First-principles data

At the DFT-r2SCAN level, Cu4Sb4Se3STe4 in Pm (biaxially strained by -3% in the (001) plane, cell otherwise fixed) shows a calculated VBM–CBM gap of 0.55 eV.
At the DFT-HSE06 level, HfSn2O6 in P-31m shows a calculated VBM–CBM gap of 4.73 eV.
At the HSEsol+SOC level, Bi-IV in Cmce (-1.5% biaxial strain in the (010) plane) shows a calculated VBM–CBM gap of 0.00 eV. Experimentally, Bi (phase not stated) has a band gap of 0.8 eV (monolayer, planar honeycomb bonded to SiC(0001), topologically nontrivial gap).
According to DFT-HSE06, Fe3Co3Ni in I4mm ((110)-plane biaxial strain: +1.2%) has a calculated VBM–CBM gap of 0.00 eV.
At the DFT-HSE06 level, La4Ag2InGa in R-3m shows a calculated VBM–CBM gap of 0.00 eV.
At the DFT-PBEsol level, Ge2TiTe4 in C2/m shows a calculated VBM–CBM gap of 0.00 eV.
According to vdW-DF-C09, La2YNi9 in R-3m ([0001]–[1-100] shear strain: +2.25%) has a calculated VBM–CBM gap of 0.00 eV.
According to HSE06@PBE, ordered MoTe1.75Se0.25 in Cm ((100)-plane biaxial strain: -2.4%) has a calculated VBM–CBM gap of 1.06 eV.
At the DFT-PBEsol level, MnNi3Pt in I4mm (remark: not the ground state) shows a calculated VBM–CBM gap of 0.00 eV.
At the r²SCAN+D3(BJ) level, SO3 in P21/c (+2.25% shear strain between [001] and [010]) shows a calculated VBM–CBM gap of 6.14 eV.
At the DFT-PBEsol level, La2Hf2O5Se2 in I4/mmm (+1.5% biaxial strain in the (001) plane, other dimensions held) shows a calculated VBM–CBM gap of 1.87 eV.
According to vdW-DF, In3Te4 in R-3m ([0001] axis strained by +3%, remaining dimensions unchanged) has a calculated VBM–CBM gap of 0.00 eV.
According to DFT-HSE06, TlSe-type In0.5Ga0.5Te has a calculated VBM–CBM gap of 0.22 eV.
According to DFT-HSE06, GaAlNSb in P2/m has a calculated VBM–CBM gap of 0.00 eV.
According to DFT-r2SCAN, Zr3PO in R-3 (R-3-type order, 25% pairs of dissimilar atoms) has a calculated VBM–CBM gap of 0.00 eV.
At the rev-vdW-DF2 level, TaSn3S8 in P-3m1 (biaxially strained by -1.5% in the (0001) plane, cell otherwise fixed) shows a calculated VBM–CBM gap of 0.00 eV.